NbVSn4 (I4/mcm) / DFT (r2SCAN) / formation enthalpy: 0.0 eV atom⁻¹
Sc3VRu4 (P4/mmm) / DFT (r2SCAN) / PDOS(EF) of scandium 3d orbitals per eV per atom of Sc: 0.27 / PDOS(EF) of vanadium 3d orbitals per eV per atom of V: 0.37 / PDOS(EF) of ruthenium 4d orbitals per eV per atom of Ru: 0.30
InAlS2 (C2/m) / r2SCAN+rVV10 shifted to the HSE06 gap / long-wavelength refractive index: 2.54 / ε∞: 6.47 / optical constant n at 589 nm: 2.87 / zero-frequency electronic birefringence Δn(0): 0.329 / birefringence at a wavelength of 589 nm: 0.669 / threshold energy for direct absorption of 1 per micrometer: 2.19 eV
Ag2InF6 (P21/c) / DFT (r2SCAN) / spin polarization P of the electric current: -100 %
YAuZn2Al (Imm2) / DFT (r2SCAN) / real part of the relative permittivity at 633 nm: -6.4 / imaginary part of the dielectric constant at a wavelength of 633 nm: 11
K3LiPtO4 (C2/c) / DFT (r2SCAN) / conduction-band effective mass: 22.00 m_e
UNpMnFe (F-43m) / DFT (r2SCAN) / U 6d orbital occupancy per atom: 3.1 / U 6d-band center vs. EF (occupied states): -2.75 eV / U 5f orbital occupancy per atom: 3.0 / U 5f-band center vs. EF (occupied states): -1.34 eV / Np 6d orbital occupancy per atom: 3.0 / Np 6d-band center vs. EF (occupied states): -2.71 eV
Sr3In2Ga3 (Cmcm) / DFT (r2SCAN) / shear modulus: 29.8 GPa / E: 71.9 GPa / Poisson's ratio σ: 0.21 / theoretical density: 5.27 g/cm^3 / bulk modulus: 40.9 GPa / universal anisotropy: 0.12
TaP4 (C2/c) / DFT (r2SCAN) / D(EF): 0.34 per eV per atom
LaCrSbO6 (Cc) / r2SCAN+U / DOS effective mass md* of the conduction band: 12 m_e / CB effective density of states at 300 K: 1.1e+21 cm⁻³ / spacing of the two lowest conduction bands in the spin channel of the CBM: 0.00 eV / hole effective mass: 8.3 m_e / hole density-of-states effective mass: 6.3 m_e / 300 K effective density of valence-band states NV: 4e+20 cm⁻³
Eu2Pt2In (C2/c), 151Eu Mössbauer spectrum / DFT (r2SCAN) / Eu Mössbauer isomer shift with respect to EuF3: -6.4 mm/s / quadrupolar coupling constant at the Eu nucleus: 12.81 mm/s / main component Vzz of the EFG tensor at Eu: 10.2 ×10²¹ V/m² / electric field gradient asymmetry η at the europium nucleus: 0.99
C8H12CdN10O2 (Cc) / r2SCAN+rVV10 / shear modulus: 6.9 GPa / E: 18.3 GPa / Poisson's ratio σ: 0.33 / theoretical density: 1.97 g/cm^3 / bulk modulus: 12.8 GPa / universal anisotropy: 4.4
Mg3Au2Ge (P4/mmm) / DFT (r2SCAN) / CIELAB lightness L*: 96 / redness (a*): -2 / b*: 5 / chroma (C*ab): 6
Ca4Pt (I41/amd) / DFT (r2SCAN) / PDOS(EF) of calcium 3d orbitals per eV per atom of Ca: 0.43 / PDOS(EF) of platinum 5d orbitals per eV per atom of Pt: 0.069
Mg2ZnSb2 (Ibam) / DFT (r2SCAN) / shear modulus: 23.4 GPa / E: 60.5 GPa / Poisson's ratio σ: 0.29 / theoretical density: 4.96 g/cm^3 / bulk modulus: 48.4 GPa / universal anisotropy: 0.98
Ti4Ta2In (C2/m) / r2SCAN + spin-orbit coupling / magnetic anisotropy constant K: 1.65 MJ/m³ / magnetocrystalline anisotropy (MCA): 0.33 meV per magnetic atom / anisotropy field: 9.4 T / magnetic hardness parameter √(K/(μ₀M_s²)): 3.26 / theoretical (BH)_max: 39 kJ/m³ / spin-only saturation magnetization μ₀M_s: 0.44 T